Task: estimate the PW91 result for a thin (110)-oriented layer of Sc2PtZn (~9 Å thick, outermost Sc replaced by Ta).
Answer: work function 4.32 eV